DFT results

Task: estimate the r²SCAN+rVV10 result for the reaction Si-N + H2O → Si-OH + H-N of one molecule with one Si-N bond in a-SiCN:H (39 at.% H, Si₃₆N₂₂C₂₈H₅₄) (at one 1.75 Å bond picked for a low transition state, with the attacked Si bonded to 1 H and 3 N, and the leaving N to 3 Si at angles of 113° and 122° to the bond, with the molecule beside it, before it reacts) (remark: the glass is a bond-switching model).
Answer: separation between the Si under attack and the departing N 1.75 angstrom, interatomic distance from the attacked Si center to the O of the reacting molecule 3.35 angstrom, separation between the incoming molecule's O and the transferred H 0.97 angstrom and r(leaving N···transferred H) 3.07 angstrom

Task: estimate the r²SCAN+rVV10 result for the reaction Si-N + H2S → Si-SH + H-N of one molecule with one Si-N bond in a-SiN:H ([H] = 20 at.%, cell composition Si₄₄N₆₂H₂₆) (at one 1.79 Å bond picked for a low transition state, for a low product and as typical, with the attacked Si bonded to 1 H and 3 N, and the leaving N to 1 H and 2 Si at angles of 109° and 136° to the bond, with the molecule beside it, before it reacts) (remark: the glass is a bond-switching model).
Answer: separation between the Si under attack and the departing N 1.79 angstrom, interatomic distance from the attacked Si center to the S of the reacting molecule 3.01 angstrom, separation between the incoming molecule's S and the transferred H 1.35 angstrom and r(leaving N···transferred H) 3.76 angstrom

Task: estimate the r²SCAN+rVV10 result for the reaction Si-N + HF → Si-F + H-N of one molecule with one Si-N bond in Si₂N₂O glass (at one 1.76 Å bond picked for a low product, with the attacked Si bonded to 2 O and 2 N, and the leaving N to 3 Si at angles of 116° and 130° to the bond, in the product) (remark: a learned potential made the glass; the molecule splits at another bond first; the attacked bond doesn't fully break).
Answer: separation between the Si under attack and the departing N 2.18 angstrom, interatomic distance from the attacked Si center to the F of the reacting molecule 1.62 angstrom, separation between the incoming molecule's F and the transferred H 2.28 angstrom and r(leaving N···transferred H) 1.03 angstrom